DFT results

Task: estimate the MACE-MPA-0 (machine-learned potential) result for L12 Fe3Ga (space group Pm-3m).
Answer: lowest Γ-point phonon frequency excluding acoustic modes (imaginary reported as negative) 158.7 1/cm

Q: What does GGA-PBEsol give for LaZn (space group Imma)?
A: The N(E) within ~0.2 eV of E$_F$ is 0.846 states/eV per atom, the mean magnitude of the group velocity on the Fermi surface is 3.952 10⁵ m/s, the Drude plasma energy ħω_p averaged over directions is 4.463 eV and the orientation-averaged ρλ product is 12.59 10⁻¹⁶ Ω m².

Q: What does r2SCAN meta-GGA give for MnIr2 (space group Cmmm) (+1.2% uniaxial strain along [010])?
A: The N(E) within ~0.2 eV of E$_F$ is 0.936 states/eV per atom, the spin polarisation near the Fermi level is 54.77 %, the largest local spin magnetic moment μ$_{spin}$ is 3.479 μ_B and the energy relative to the unstrained structure is 1.899 meV/atom.

Task: estimate the GGA-PBEsol result for GaCsBr$_3$ (space group P$\bar{1}$, triclinic) (remark: doubtful).
Answer: hole effective mass (harmonic mean over directions) 1.279 m0

Task: estimate the DFT-LDA result for IrGeSe$_4$ (space group P$\bar{1}$, triclinic).
Answer: N(E) within ~0.4 eV of E$_F$ 0.605 states/eV per atom

Q: What does DFT-LDA give for Nb2Pd (space group Fmmm) (-0.5% biaxial strain in the (100) plane)?
A: The atomic volume is 16.0 Å³/atom.

Q: What does HSE06 hybrid DFT give for Tl2PtF6 (space group Fm-3m)?
A: The calculated lowest direct band-gap energy E$_{dir}$ is 4.327 eV.

Q: What does r2SCAN meta-GGA give for TiCaN$_2$ (space group Pmmn, orthorhombic)?
A: The heat of formation is -1.68 eV atom⁻¹.

Task: estimate the HSE06 hybrid DFT result for half-Heusler PtTiGe (space group F$\bar{4}$3m, cubic) (+0.75% [110] uniaxial strain).
Answer: calculated E$_g$ 1.60 eV

Q: What does HSE12 give for CV$_2$ (space group P$\bar{3}$m1, trigonal) (+2% [0001] uniaxial strain) (remark: without LO-TO splitting)?
A: The maximum zone-center phonon frequency (no LO-TO splitting) is 701 1/cm.

Q: What does GGA-PBEsol give for Mo2CuC (space group P63/mmc)?
A: The calculated E$_g$ is 0.00 eV.

Task: estimate the GGA-PBEsol result for Ti$_6$O (space group P$\bar{3}$1m, trigonal) (-2% [11$\bar{2}$0] uniaxial strain).
Answer: lowest Γ-point phonon frequency excluding acoustic modes (imaginary reported as negative) 141.8 1/cm